monoclinic NaCaZrNbO6 (P2_1), elements: metals; r²SCAN; energy cost of the most favourable interchange of two atoms of different species: 0.25 eV
cubic Th3Ni3Sb4 (I-43d), elements: metals; r²SCAN; energy cost of the most favourable interchange of two atoms of different species: 6.20 eV
rhombohedral Ag2Te2Se (R-3m); r2SCAN+rVV10; energy cost of the most favourable interchange of two atoms of different species: 0.65 eV
cubic Sc4Co7Ge6 (Im-3m), elements: metals; r²SCAN; energy cost of the most favourable interchange of two atoms of different species: 1.90 eV
monoclinic Sr29La2O32 (C2/m), elements: metals; r²SCAN; energy cost of the most favourable interchange of two atoms of different species: 0.13 eV
rhombohedral Cu2MnN2 (R-3m), elements: metals; r²SCAN; energy cost of the most favourable interchange of two atoms of different species: 2.93 eV
orthorhombic Ru2Si3, elements: metals; r²SCAN (remark: another defect is cheaper); energy cost of the most favourable interchange of two atoms of different species: 3.98 eV
orthorhombic W3TeSe5 (Cmc2_1); r2SCAN+rVV10; energy cost of the most favourable interchange of two atoms of different species: 8.06 eV
monoclinic Ag3Mg2AsO6 (C2/m), elements: metals; r2SCANh; energy cost of the most favourable interchange of two atoms of different species: 2.98 eV
cubic Ni20Ga3B6 (Fm-3m), elements: metals; r²SCAN; energy cost of the most favourable interchange of two atoms of different species: 0.94 eV
cubic PdAsS (P2_13); r²SCAN; energy cost of the most favourable interchange of two atoms of different species: 2.60 eV
B20 PtGa, elements: metals; r²SCAN; energy cost of the most favourable interchange of two atoms of different species: 2.32 eV
Pr3RhTe4 (R3m); r2SCAN+rVV10; energy cost of the most favourable interchange of two atoms of different species: -0.14 eV
trigonal ThNi7 (P-3m1), elements: metals; r²SCAN; energy cost of the most favourable interchange of two atoms of different species: 0.00 eV
hexagonal FeCoAs (P-62m), elements: metals; r²SCAN; energy cost of the most favourable interchange of two atoms of different species: 0.40 eV
trigonal Rb3Sc3Te2Se4 (P-3m1), elements: metals; r2SCAN+rVV10; energy cost of the most favourable interchange of two atoms of different species: 3.45 eV